GW (G0W0 from PBE) run on NaCl finished: theoretical band gap = 8.02 eV; vs measured: band gap = 8.75 eV
rev-vdW-DF2 run on RuNiGe2 (Pmn2_1) finished: theoretical band gap = 0.00 eV